Computed values

At the r2SCAN level, A-site-ordered spinel CuInCr4S8 shows a shear modulus of 41 GPa and a Young's modulus of 107 GPa. At the r2SCAN level, Mg2CdN2 [I4/mmm, No. 139] shows a shear modulus of 54 GPa and a Young's modulus of 139 GPa. At the r2SCAN level, KNb4O6 [P4/mmm] shows a shear modulus of 107 GPa and a Young's modulus of 272 GPa. At the r2SCAN+rVV10 level, LaSb3S6 [P2_1/m, No. 11] shows a shear modulus of 18 GPa and a Young's modulus of 46 GPa. According to r2SCAN+rVV10, Sb4Se3S3 [P2_1/m, No. 11] has a shear modulus of 14 GPa and a Young's modulus of 36 GPa. According to r2SCAN, YCrO3 [Pnma] has a shear modulus of 106 GPa and a Young's modulus of 271 GPa. At the r2SCAN+rVV10 level, Zr3AlC2 MAX phase [P6_3/mmc, No. 194] shows a shear modulus of 115 GPa and a Young's modulus of 275 GPa. At the r2SCAN+rVV10 level, LiBC [P6_3/mmc, No. 194] shows a shear modulus of 142 GPa and a Young's modulus of 328 GPa. According to r2SCAN+rVV10, SrThBr6 [Pmma, No. 51] has a shear modulus of 13 GPa and a Young's modulus of 33 GPa. According to r2SCAN, Ba3MnTa2O9 [P-3m1] has a shear modulus of 78 GPa and a Young's modulus of 200 GPa. At the r2SCAN+rVV10 level, Na3AgO2 [Ibam] shows a shear modulus of 32 GPa and a Young's modulus of 82 GPa. At the PBEsol level, La5InTe4 [I4/m, No. 87] shows a shear modulus of 27 GPa and a Young's modulus of 70 GPa. According to r2SCAN+D4, ScGeTe4 [Cmc2_1, No. 36] has a shear modulus of 14 GPa and a Young's modulus of 35 GPa. At the r2SCAN+rVV10 level, Pb6WO6(BO3)2 [Cmcm, No. 63] shows a shear modulus of 16 GPa and a Young's modulus of 42 GPa. According to r2SCAN+rVV10, Dy2ZnS4 [Pnma, No. 62] has a shear modulus of 30 GPa and a Young's modulus of 79 GPa. According to r2SCAN, Hf2ZrAlN [Cmcm, No. 63] has a shear modulus of 105 GPa and a Young's modulus of 258 GPa. At the r2SCAN level, NiSi [Pmmn, No. 59] shows a shear modulus of 81 GPa and a Young's modulus of 212 GPa. In experiments on NiSi (Pnma), the Young's modulus is 132 GPa (average for polycrystalline thin film). According to r2SCAN+rVV10, Na2Sn4O9 [P-3c1] has a shear modulus of 68 GPa and a Young's modulus of 175 GPa. According to r2SCAN, SrPd4As2 [Cmmm, No. 65] has a shear modulus of 29 GPa and a Young's modulus of 79 GPa. According to r2SCAN, ZrTi2PdO [I4/mcm, No. 140] has a shear modulus of 63 GPa and a Young's modulus of 169 GPa. According to r2SCAN, Al8BiP7 [F-43m, No. 216] has a shear modulus of 47 GPa and a Young's modulus of 118 GPa. At the r2SCAN+rVV10 level, Rb2Se3 [Cmc2_1, No. 36] shows a shear modulus of 10 GPa and a Young's modulus of 25 GPa. At the r2SCAN level, HoMgIn [P-62m, No. 189] shows a shear modulus of 46 GPa and a Young's modulus of 110 GPa. According to r2SCAN+rVV10, Li2SrSiTe4 [I-42m, No. 121] has a shear modulus of 16 GPa and a Young's modulus of 40 GPa. According to r2SCAN, KAuSn [I4/mmm, No. 139] has a shear modulus of 14 GPa and a Young's modulus of 35 GPa. At the r2SCAN+rVV10 level, Bi3AsTe2 [C2/c, No. 15] shows a shear modulus of 14 GPa and a Young's modulus of 38 GPa. According to r2SCAN, Ra3Ga [P6_3/m, No. 176] has a shear modulus of 7 GPa and a Young's modulus of 18 GPa. At the r2SCAN+U level, ZnFe2V3O11 [P-1, No. 2] shows a shear modulus of 39 GPa and a Young's modulus of 103 GPa. According to r2SCAN, MgZnS2 [P-4m2, No. 115] has a shear modulus of 27 GPa and a Young's modulus of 70 GPa. At the r2SCAN level, AlCrO3 [R-3, No. 148] shows a shear modulus of 140 GPa and a Young's modulus of 353 GPa. According to r2SCAN, Ce4Ge5Si2 [P2/m, No. 10] has a shear modulus of 47 GPa and a Young's modulus of 117 GPa. According to r2SCAN, CuIn2PSe2 [I-4m2] has a shear modulus of 26 GPa and a Young's modulus of 70 GPa.